Simulation summary

VW₂CN₂ (Amm2, No. 38), (010) surface plane, 7.1 Å film | PBEsol | work function Φ: 4.6 eV
ordered Hf₀.₅Zr₀.₅O₂ (Pmmn, No. 59), (100) surface plane, 5.4 Å film | HSE06@PBE | conduction band minimum below the vacuum level: 1.7 eV
Nb₂W₃S₅Se₅ (Cm, No. 8) | PBE+D3(BJ) | mean layer spacing: 6.132 angstrom
Mg3NH3 (Pm-3m), Cu substituting for Mg, 1 in 12 | PBEsol | lattice parameter along the a axis: 4.165 angstrom | average distance from the impurity site to the 6 nearest atoms: 2.029 angstrom | relative change in volume per atom: -1.729 %